First-principles data

A strontium-on-hafnium substitution paired with a tantalum-on-hafnium substitution in HfO4Zr (space group Pc) (polar orthorhombic phase, Hf and Zr in alternate (001) planes, charge 0, spin 1/2, about C1 symmetry, nucleus: Hf with 7 O at 2.03 to 2.26 Å, 2.08 Å from the atom with the most spin) was studied in PBEsol on HSE06 geometries (remark: this charge is never the stable one), where its net spin on the atom (in its Voronoi cell) equals -0.009 electrons.

Within r2SCAN+rVV10, one C atom on a free-standing trigonal-prismatic (1H) MoS2 monolayer with one missing S in each face at the closest possible spacing (remark: only between two bound sites, not for getting free) is found to have a zero-point correction to the barrier to pass through the sheet from where it lands of -0.02 eV.

Nb on Al's site in a stack of amorphous Al2O3 between Ru(0001) electrodes (2.1 Å from the electrode's outer plane at interface 1, at a site bonded to 3 O + 2 Ru, 10.5×10¹³ per cm²) was studied in HSE (remark: one site in one model; run without spin), where its number of Bader electrons that the electrode gains from the defect equals 0.20 and its Bader charge of the Nb atom equals 1.98 e.

CH3CH2I(ads) → CH3CHI(ads) + H(ads) on Ru(0001) at a PhEt precoverage of 1.3 nm⁻² (1.59 nm² cell, PhEt: ethylbenzene) was studied in optB88-vdW//rev-vdW-DF2 (remark: the same calculation in rev-vdW-DF2 missed its lab check on clean surfaces' barriers; the clean surface's cell may differ in width; the clean surface's value is doubtful; further bonds break past the saddle; the top lies below the separated reactants or products), where its energy of the transition state less that on the clean surface, both relative to the gas equals 0.91 eV.

Within RPBE ΔSCF on r2SCAN+rVV10 geometries, a W atom (in F5W; bonded to 5 F, and to Pt of the surface) of the adsorbed product of the step WF6 → WF5* + F* on bare Pt(111) slab (surface concentration Γ = 0.94 nm⁻²) (remark: not checked against measurements; the program warned about the relaxation's electronic state; the product may have lower forms; less sure for a transition metal in a compound) is found to have a core-level W 4f7/2 binding-energy shift (relative to W bonded to 6 F in gaseous WF6, after adding the adsorbate-free surface's work function) of -5.20 eV.

A surface Y atom (bonded to 5 O, and to O of the adsorbate; 1.5 Å below the adsorbate-free surface's top heavy atom) beside reacted HCOOH (split into CHO2 (on Y) and H (on O)) on OH-terminated bixbyite Y2O3(111) with a bridging OH density of 3.1 nm⁻² (surface concentration Γ = 0.52 nm⁻²) was studied in r2SCAN+rVV10 (remark: other products may be lower), where its shortest bond length Y-O equals 2.24 Å, its longest bond length Y-O equals 2.35 Å and its bond length Y-O (to the adsorbate) equals 2.60 Å.

InAlP2 (P-4m2) with Si on 6.25% of the In sites (6.8×10²⁰ cm⁻³) (ordered alloy, periodic array of neutral dopants, at the undoped r2SCAN lattice, no spin-orbit coupling) was studied in HSE06 on r2SCAN geometries (remark: this method missed its lab check; the sampled k-points may miss some valleys), where its Fermi level above the valence band edge equals 2.477 eV, its optical effective mass of the electrons equals 0.440 m_e and its unscreened plasma energy equals 1.46 eV.

Within r2SCAN-D4//ωB97X-D3(BJ), ReF6 + AlH(CH3)2 → ReHF5 + Al(CH3)2F (gas-phase ligand exchange) (remark: not checked against measurements; strong spin-orbit coupling is left out) is found to have a reaction enthalpy at 298 K of -94.2 kJ/mol.

An ordered monolayer of the carboxylic acid C12H22O2 (R-COOH → RCOO* + ½ H2, R = undec-10-enyl) on clean TiN(100) was studied in r2SCAN+rVV10 on rev-vdW-DF2 geometries (remark: this kind of calculation missed its lab check), where its packing density with the lowest energy per molecule (out of 3.2, 3.74 and 4.48) equals 4.48 molecules/nm².

Within r2SCAN+rVV10, bare Ag(111) following oxygen adsorption, 4.6 × 10¹⁴ cm⁻² O added (0.86 nm² slab cell) (remark: a rebuilt layer, which a real surface needn't reach) is found to have a mean Bader charge before the modification (surface Ag bonded to 1 O of the added atoms) of -0.02 e, a mean Bader charge after the modification (surface Ag bonded to 1 O of the added atoms) of 0.22 e, a mean length of the intact back bonds to Ag before the modification (surface Ag bonded to 1 O of the added atoms) of 2.881 Å and a mean length of the intact back bonds to Ag after the modification (surface Ag bonded to 1 O of the added atoms) of 2.863 Å.

Within G0W0@ωB97X-D3(BJ)//ωB97X-D3(BJ), gaseous Mo(C2H4) (name: (ethylene)molybdenum) (remark: not checked against measurements) is found to have a binding energy of occupied level 7 (counted from the highest, with levels of like energy grouped) of 13.6 eV, a binding energy of occupied level 8 (counted from the highest, with levels of like energy grouped) of 14.8 eV, a binding energy of occupied level 9 (counted from the highest, with levels of like energy grouped) of 18.5 eV and a binding energy of occupied level 10 (counted from the highest, with levels of like energy grouped) of 22.7 eV.

The reaction Sn-O + NH3 → Sn-NH2 + H-O of one molecule with one Sn-O bond in ZnSnO3 (amorphous) (for cleavage of an individual 1.96 Å Sn–O bond chosen for a low-lying transition state, target Sn bearing 5 O, departing O shared by 1 Sn and 2 Zn at 110° and 112° to that bond) was studied in transition-state theory on r2SCAN+rVV10 (remark: not checked against measurements; a learned potential made the glass; other bonds change too; rough, as the saddle's unstable mode wasn't resolved; the attacked bond doesn't fully break; a higher saddle may lie on the way; no tunnelling or back reaction), where its log10 of the prefactor in s⁻¹ (including the zero-point term, 25 °C) equals 14.3, its log10 of the prefactor in s⁻¹ (including the zero-point term, 400 °C) equals 13.6 and its log10 of the prefactor in s⁻¹ (including the zero-point term, 900 °C) equals 13.4.